Calculated properties

Compound  Symmetry  Case  Functional  Remark  Result
gaseous Mn(OH)(acac)  -  name: (acetylacetonato)(hydroxo)manganese  B2GP-PLYP-D3(BJ)//ωB97X-D3(BJ)  not checked against measurements  adiabatic IP 7.71 eV; VEA -0.06 eV; AEA 0.29 eV; vertical electron detachment energy of the anion 0.57 eV
interstitial hydrogen near the interface between HfSiO4 and Si(001)  -  0.2 Å into the amorphous HfSiO4 from interface 2, the lower (001) face of Si against HfSiO4, bonded to 1 O at charge +1, bonded to 1 Si at charge -1  hybrid DFT (HSE06)  one site in one model; its depth differs with its charge; this method missed its lab check  effective electron correlation energy, U_eff, of the defect in charge state 0 0.06 eV
surface reaction HI(a) → H(a) + I(a) over Si-terminated NbSi2(10-12) precovered by I at 5.2 per nm²  -  1.53 nm² cell  harmonic transition-state theory on optB88-vdW//rev-vdW-DF2  the same calculation in rev-vdW-DF2 missed its lab check on clean surfaces' barriers; the surface itself rearranges; the saddle is mainly another motion than the bond's breaking  log10(k_1/s⁻¹), forward step, T = 200 °C 10.6; log10(k_1/s⁻¹), forward step, T = 300 °C 10.9; log10(k_1/s⁻¹), forward step, T = 400 °C 11.1; log₁₀(k_−1/s⁻¹), reverse step, per site with θ = 1 for each reacting adsorbate, T = 300 °C 1.3
MoBr4 adsorbed on Si-terminated tetragonal MoSi2(112) precovered with 4.0 N(CH3)2 per nm²  -  1.24 nm² cell  rev-vdW-DF2  an adsorbed state may be short-lived  longest Mo–Br bond in the adsorbed species 2.44 angstrom
post-reactive complex for Mo(CH3)Cl3 + Al(CH3)3 → Mo(CH3)2Cl2 + Al(CH3)2Cl (ligand exchange, gas phase)  -  triplet  PW6B95-D3(BJ)//ωB97X-D3(BJ)  not checked against measurements  enthalpy minus the summed enthalpies of the isolated reactants, all at 298 K -135.7 kJ/mol
the gas-phase oxidative addition Rh(EtCp) + CH3CH2I → Rh(C2H5)(EtCp)I  -  -  ωB97X-D3(BJ)  -  carbon–iodine distance across the broken bond in the product 3.30 angstrom; C-I Mayer BO (cleaved bond, product) 0.00; Rh–C internuclear separation for the product's new bond 2.03 angstrom; Rh-C Mayer BO (bond formed, product) 0.91; Rh–I internuclear separation for the product's new bond 2.62 angstrom; Rh-I Mayer BO (bond formed, product) 0.85
hydroxylated monoclinic-phase HfO2 (-111), OH site density 2.3 per nm² terminal plus 2.3 per nm² bridging  -  reaction O-H* + O-Zr(OH)3* → (O)2Zr(OH)2* + H2O (condensation; following O-H* + ZrCl4 → O-ZrCl3* + HCl and then O-ZrCl3* + H2O → O-ZrCl2(OH)* + HCl and then O-ZrCl2(OH)* + H2O → O-ZrCl(OH)2* + HCl and then O-ZrCl(OH)2* + H2O → O-Zr(OH)3* + HCl; the grafted Zr is bonded to two O and one OH of the surface), 1.31 nm² cell  HSE06-D3(BJ)//r2SCAN+rVV10  not checked against measurements  forward activation energy 0.93 eV; reverse barrier from the adsorbed products 0.09 eV; overall energy barrier including desorption (largest rise from any state to a later one) 2.06 eV
alpha-gallium nitride  -  S(N)-B(Ga) pair, charge +1, Cs symmetry, local vibrational mode: the 4th highest of 8, mainly a stretch of S-B, in a phonon gap  DFT (r2SCAN)  its lab check passed, but had no case like this  Δω_harm (¹¹B→¹⁰B at defect B) 9.0 cm-1
bare Al(111) slab  -  C atom (in C6H7; bonded to 3 C, and to Al of the surface) of reacted Pt(MeCp)Me3 (split into C3H9Pt (on Al) and C6H7 (on Al)), coverage 0.91 per nm²  PBEsol ΔSCF on r2SCAN+rVV10 geometries  its lab check passed, but had no case like this; other products may be lower; a charge-transfer final state, so the main line may lie higher  E_B(C 1s) (E_F = 0, calibrated to one experimental line) 285.20 eV
a-Ga-Zn-O (cation ratio Ga:Zn = 1:1)  -  O atom (bonded to 2 Ga and 2 Zn; to 1 Ga and 2 Zn without the defect; 1.99 Å from the defect) at an O vacancy holding two H (charge +2; as one H on metal and a hydroxyl; the missing O was bonded to 2 Ga and 1 Zn; nearest metals Ga at 1.5 Å, Zn at 2.4 Å, Ga at 2.5 Å, Zn at 3.1 Å and Zn at 3.3 Å)  DFT (r2SCAN)  not checked against measurements; a learned potential made the glass; without the cell's charged background, about 0.2 eV higher per unit of positive charge; with the core hole its sign may differ  ΔE_B(O 1s, initial state) with respect to the pristine-film O average 0.54 eV; initial-state ΔBE(O 1s) vs. the same atom without the defect 0.85 eV
bare rutile TiO2(110)  -  ordered monolayer of the phosphonic acid C11H25O4P (R-PO(OH)2 → RPO3H* + H*, R = 11-hydroxyundecyl, H* on a surface anion)  rev-vdW-DF2  not checked against measurements; sensitive to the slab's thickness; a small difference, which magnifies errors; at one density or more, not every molecule is bonded to the surface; at one density or more, protons moved, so the layer isn't quite the equation's product  ΔE per added molecule (3.49 → 5.23 molecules/nm², ΔE < 0 favorable) -1.8 eV
Hf migration along the hcp Ru (11-22)[1-100] symmetric tilt GB  -  -  DFT (PBEsol)  the same calculation in r2SCAN missed its lab check  energy penalty for substitutional occupancy by Hf relative to its most stable state there 0.00 eV; energy of the Hf–vacancy complex on Ru sites above the most stable Hf configuration there 1.80 eV
homogeneous gas-phase protolytic reaction between GaClF2 and HCl producing GaCl2F and HF  -  -  transition-state theory with Eckart tunneling on r2SCAN-D4//ωB97X-D3(BJ)  the same calculation in ωB97M-V missed its lab check on rates; overstated, as the saddle lies below the reactants  log₁₀[k_∞(100 °C)/(cm³ molec⁻¹ s⁻¹)] -9.4; log₁₀[k_∞(200 °C)/(cm³ molec⁻¹ s⁻¹)] -9.4; log₁₀[k_∞(300 °C)/(cm³ molec⁻¹ s⁻¹)] -9.6; log₁₀[k_∞(400 °C)/(cm³ molec⁻¹ s⁻¹)] -9.9
an O vacancy near the interface of Al2O3/SiO2 on Si(001)  -  1.4 Å into the amorphous SiO2 from interface 4, the lower (001) face of Si against SiO2, at a site bonded to 2 Si  DFT (r2SCAN)  one site in one model; one charge is only metastable; the same calculation in HSE06 missed its lab check  thermodynamic transition level ε(+1/0) relative to the Si valence band maximum -0.78 eV; thermodynamic transition level ε(0/-1) relative to the Si valence band maximum 1.15 eV
[1-10]-axis Σ11 (113) symmetric tilt CSL boundary with copper solute atoms in body-centred cubic molybdenum  -  substituting for Mo, 3.04 solute atoms per nm²  DFT (r2SCAN)  -  nearest-neighbor Cu-Mo distance (shortest) 2.46 angstrom; Bader-analysis charge state of the copper solute (negative = electrons gained) -0.64 e; segregation-induced normal expansion of the grain boundary, relative to the undecorated boundary -0.18 angstrom
zircon-type ZrSiO4  -  N(O)-F(O) pair, in its lowest form at each charge  DFT (r2SCAN)  the supercell may bias an open shell's anisotropy; not checked against measurements  lowest principal value of the force dipole tensor at defect charge q = +1, Fermi level at the top of the valence band (positive when it dilates the crystal) -0.1 eV; intermediate principal value of the force dipole tensor (elastic dipole, positive for dilation of the crystal) in the +1 charge state, E_F at the valence band top 5.6 eV; maximum eigenvalue of the elastic dipole tensor P_ij for q = +1 and E_F = E_VBM (positive = expansive) 10.4 eV
zinc-blende indium phosphide  -  V(In)-Si(In) pair, charge -1, spin 1/2, about C1 symmetry, nucleus: P with 3 In at 2.55 to 2.56 Å, with the most spin  r2SCAN on HSE06 geometries  -  net unpaired spin inside the atomic Voronoi polyhedron 0.699 electrons
near-interface Si vacancy in a pseudomorphic Si0.5Ge0.5/Si(001) heterostructure  -  7.5 Å into the Si from interface 1, at a site bonded to 4 Si  hybrid DFT (HSE06)  one site in one model; this method missed its lab check  A_iso(29Si) of the atom with the highest spin population, q = +1 -287.7 MHz
HfO2:Be (Pca2₁, 3.12% cation-site substitution, 1.56% of O sites vacant for charge balance)  -  clamped to the polar phase's (001) plane at 0% biaxial strain, in its own lowest orientation, one quasi-random Hf31BeO63 cell  DFT-LDA  not checked against measurements  minimum pseudocubic lattice parameter 4.990 angstrom; median of the three pseudocubic lattice parameters 4.992 angstrom; largest of the three pseudocubic cell lengths 5.182 angstrom
NiSi-on-NiSi(111) thermal ALD (Ni/Si-terminated surface) with Ni(EtCp)2, SiCl4 and H2 dosed in that order  -  doses: 10 Pa for 2 s then 100 Pa for 10 s then 100 Pa for 10 s, with 5 s purges  a mean-field microkinetic model on r2SCAN+rVV10//rev-vdW-DF2 (worse than guessing on published processes)  this model missed its lab check; growth from the precursor alone may be false; the model has no sink for the precursor's carbon, so any that stays limits growth; no growth of NiSi, with solid C favoured; that may be false, as this functional puts deposition too far uphill  net Ni atom uptake per ALD cycle at 300 °C 0.024 atoms/nm²; net Si atom uptake per ALD cycle at 300 °C 0.00 atoms/nm²; net Ni atom uptake per ALD cycle at 400 °C 0.13 atoms/nm²; net Si atom uptake per ALD cycle at 400 °C 0.00 atoms/nm²
2H-aluminum nitride  -  Sb(N) defect, net spin 1 μB at charge +1 and 0 μB at charge 0  hybrid DFT (HSE06)  such values missed their lab check  luminescence band width at 0 K for capture of an electron by the defect with charge +1 0.51 eV
CHOH adsorbed on Rh(111) precovered with 1.3 hfac per nm²  -  1.57 nm² cell, hfac: hexafluoroacetylacetonate  optB88-vdW//rev-vdW-DF2  the same calculation in rev-vdW-DF2 missed its lab check on clean surfaces  formation energy referenced to gas-phase CH4, H2O and H2 0.97 eV
a-In-Zn-O (cation ratio In:Zn = 1:2)  -  O atom (bonded to 3 In and 1 Zn; 3.03 Å from the defect) at an O vacancy (charge +2; the missing O was bonded to 3 In and 1 Zn; nearest metals In at 2.2 Å, Zn at 2.2 Å, In at 2.5 Å, In at 2.5 Å and Zn at 3.2 Å)  DFT (r2SCAN)  such values missed their lab check; a learned potential made the glass; includes a lasting rearrangement of the glass  C_Q(¹⁷O) -1.41 MHz; EFG asymmetry parameter η 0.45
cleavage of SiH3Cl* into SiH3* + Cl* on a CoSi2(111) slab terminated by Si and pre-covered by 1.8 PF3 per nm²  -  1.12 nm² cell  harmonic transition-state theory on RPBE//rev-vdW-DF2  the reactant is unbound in this method, so this means little  log10(k_1/s⁻¹), forward step, T = 200 °C 1.9; log10(k_1/s⁻¹), forward step, T = 300 °C 3.6; log10(k_1/s⁻¹), forward step, T = 400 °C 4.8
Pca21-phase HfO2 with strontium on 3.12% of its cation sites, 1.56% of its O sites vacant to compensate and a further 3.12% vacant without compensation  -  stress-free, one quasi-random Hf31SrO61 cell  HSE06 on r2SCAN+rVV10 geometries  not checked against measurements  calculated band gap (counting any defect levels) 2.39 eV
orthorhombic antipolar Hf0.5Zr0.5O2 (space group No. 61, Pbca) containing scandium on 6.25% and phosphorus on 6.25% of its cation sites  -  stress-free, one quasi-random Hf14Zr14Sc2P2O64 cell  r2SCAN+rVV10  -  effective coordination number (ECN) of Sc 5.9; d_mean(Sc), bond length 2.127 angstrom; effective coordination number (ECN) of Hf 6.6; d_mean(Hf), bond length 2.126 angstrom; effective coordination number (ECN) of Zr 6.5; d_mean(Zr), bond length 2.137 angstrom
InAs(110) clean surface  -  reaction H2S → SH* + H* (dissociative adsorption), 1.57 nm² cell  transition-state theory on rev-vdW-DF2//r2SCAN+rVV10  r2SCAN+rVV10 missed its lab check on barriers  log10 of the reaction rate per free site in s⁻¹ from the gas at 1 Torr and 100 °C 0.3; log10 of the reaction rate per free site in s⁻¹ from the gas at 1 Torr and 200 °C 0.6; log10 of the reaction rate per free site in s⁻¹ from the gas at 1 Torr and 300 °C 0.8; log10 of the reaction rate per free site in s⁻¹ from the gas at 1 Torr and 400 °C 1.0; log k (base 10, s⁻¹) referenced to the adsorbed state, T = 100 °C 2.3; log k (base 10, s⁻¹) referenced to the adsorbed state, T = 200 °C 4.4
reaction AlH(CH3)2F* + RuF4* → Ru(CH3)F4* + AlH(CH3)F* on the Al/Ru-terminated RuAl(110) surface  -  -  rev-vdW-DF2  this method puts whole depositions too far uphill  reaction energy with each species adsorbed separately -0.45 eV
single Al adatom on a suspended Sb monolayer with the buckled hexagonal structure  -  -  dielectric-dependent range-separated hybrid r2SCAN  -  preferred charge state when the Fermi level lies at the middle of the band gap 0.00 e; largest stable q (signed) 1 e; stable charge state, min. -1 e
hydroxylated monoclinic ZrO2(-111) surface (4.5 bridging OH/nm²)  -  surface Zr atom (bonded to 6 O, and to O of the adsorbate; 1.3 Å below the adsorbate-free surface's top heavy atom) beside intact adsorbed H2O, coverage 0.75 per nm²  PBEsol ΔSCF on r2SCAN+rVV10 geometries  its lab check passed, but had no case like this; its calibration, in a metal, may not carry over; a bond of the surface opens; less sure for a transition metal in a compound  BE(Zr 3d5/2) relative to E_vac of the surface prior to adsorption (single-line experimental calibration) 186.10 eV
Hf0.5Zr0.5O2:Sr (Pca2₁, 3.12% cation-site substitution, 1.56% of O sites vacant for charge balance)  -  (001) film at 0% biaxial strain, one quasi-random Zr16Hf15SrO63 cell, uniform polarization reversal with the polar and spacer layers swapping roles  HSE06 on r2SCAN+rVV10 geometries  -  calculated band gap (at the transition state) 5.41 eV
bixbyite indium oxide  Ia-3  V(In)-Zn(In) pair, on the In site with 6 O neighbours at a mean 2.18 Å and the In site with 6 O neighbours at a mean 2.19 Å, net spin 0 μB at charge -2 and 1 μB at charge -3, in a metastable form at charge -2  hybrid DFT (HSE06)  one charge is never the lowest (negative U); the pair isn't bound at some charges  ΔQ in the one-dimensional configuration coordinate diagram (-2/-3) 7.35 amu^½ Å; ΔR_max between charge states -2 and -3 1.35 angstrom